crystal  symmetry  system  theory  theoretical band gap [eV]  expt.
AuCu$_{3}$OS  R3m, #160  -  HSE  2.5  -
Ba$_{2}$LaAsO$_{6}$  C2/m, #12  constrained to the Ba$_{2}$LaSbO$_{6}$ lattice  GGA-PBEsol  3.0  -
α-bismuth ferrite  -  +1.5% equibiaxial strain in (0001)  GGA-PBEsol  0.8  -
Hf3V2S10  P-3m1  on the lattice of Hf3V2Se10  PBE+D3(BJ)  0.0  -
Ga$_{2}$SeS  R3m, #160  under +2.25% shear between [1-100] and [0001]  PBE0@PBE  2.5  -
manganese selenide (MnSe)  Fm-3m, #225  constrained to the MnS lattice  LDA (VWN)  0.0  unstrained MnSe (NaCl type, Fm-3m): band gap = 2.5 eV
lanthanum cobalt manganite (La$_{2}$CoMnO$_{6}$)  Fm-3m, #225  -  HSE  0.0  -
sodium lanthanum sulfide (NaLaS$_{2}$)  R-3m, #166  at p = 4.5 GPa  PBE+D3  2.2  -
ScInN$_{2}$  R-3m, #166  -  r2SCANh  3.0  -
platinum (Pt)  -  +2.4% equibiaxial strain in (111)  LAK  0.0  unstrained Pt (Fm-3m): band gap = 0 eV (a metal, no gap)
MgCd2BeS4  P3m1  -  GGA-PBEsol  1.7  -
Mg$_{3}$CdZn$_{2}$S$_{6}$  P3m1, #156  -  HSE06@PBE  2.9  -
AgAuSe  Cmcm, #63  -  GGA-PBEsol  0.0  -
WSeTe  -  two-dimensional (2D) nanosheet  HSE06@PBE  1.8  -
Mo$_{3}$WS$_{8}$  Imm2, #44  -  rev-vdW-DF2  0.9  -
La$_{2}$AgGaSb$_{4}$  P-4m2, #115  -  LDA  0.0  -